Calculated properties

gas-phase dissociative ionization e⁻ + Cu(OH)(Me-amd) → Cu(OH)⁺ + Me-amd + 2 e⁻, Me-amd: N,N'-dimethylacetamidinato by ωB97M-V//ωB97X-D3(BJ) (remark: not checked against measurements) => thermodynamic threshold (T = 0 K) 11.87 eV